When rhombohedral Zn6S3Se2Te (R3m) is calculated with MACE-MPA-0 (machine-learned potential), the atomic volume is 22.8 Å³ per atom.